DFT results

We ran LDA on Sr4SnS5 (I4/m) (remark: doubtful) and found that its reflectance R at λ = 589 nm is 14.36 %, its real part of the complex refractive index at 589 nm is 2.220 and its optical extinction coefficient at a wavelength of 589 nm is 0.023.
We ran TM on Au2InBi (P-6m2) and found that its calculated electronic band gap is 0.0 eV.
When Zn at the In position (Zn_In) (site 6 of 7) in Ti5In11 (P4mm) (1 in every 22 substituted) is calculated with r2SCAN, the average DOS within approximately ±0.4 eV of the Fermi level is 0.510 states/eV per atom.
When Ge at the O position (Ge_O) (site 5 of 5) in β-V2O5 (1 in every 20 substituted) is calculated with r2SCAN (remark: doubtful: differences from other cells or methods may come from unequal k-meshes, smearings or other settings), the maximum spin magnetic moment on a single atom is 0.831 μ_B.
We ran r2SCAN on Ti at the Ru position (Ti_Ru) in FeSi-type RuSi (P213) (1 in every 16 substituted) and found that its energy of substitution is 0.1 eV.
We ran LDA on Ag at the Au position (Ag_Au) in PtAuGa2 (P-3m1) (1 in every 9 substituted) (remark: doubtful: it includes the strain energy of another functional's geometry) and found that its energy of substitution is 0.5 eV.
When Ta at the Hf position (Ta_Hf) in HfGeO4 (C2/c) (1 in every 4 substituted) is calculated with PET-OMat-S (machine-learned potential), the energy of substitution is 3.1 eV.
When neutral In on the Pd site (In_Pd) in Zr2PtPdCu2In2 (P-4m2) (32-site supercell, all Δμ = 0 relative to the elemental phases) is calculated with optB88-vdW (remark: doubtful: it includes the strain energy of another functional's geometry), the ΔEf is 2.3 eV.
When a (110) slab of TaNbMoCr (F-43m) (d_slab = 8.9 Å) is calculated with PBEsol, the average DOS within approximately ±0.2 eV of the Fermi level is 1.049 states/eV per atom.
When P at the O position (P_O) (next to 2 Ca and 4 Sr) in Sr3CaO4 (Pm-3m) (1 in every 16 substituted) is calculated with PBEsol, the total spin moment per cell is 1 μ_B and the maximum spin magnetic moment on a single atom is 0.526 μ_B.
We ran r2SCAN on Mn at the vanadium position (Mn_V) in MgVGaO4 (Imma) (1 in every 4 substituted) (remark: doubtful: the cells may differ in a second way, such as a distortion that only some of them made, so their differences needn't come from the stated change) and found that its average DOS within approximately ±0.4 eV of the Fermi level is 0.126 states/eV per atom.
We ran PBEsol+DMFT on the (100) surface of TbNiSb2 (P4/nmm) (6.4 Å film) and found that its largest local d moment surviving at long times in the paramagnet is 0.118 μ_B, its highest instantaneous on-site magnetic moment of the d electrons is 1.009 μ_B and its m*/m_band is 1.231.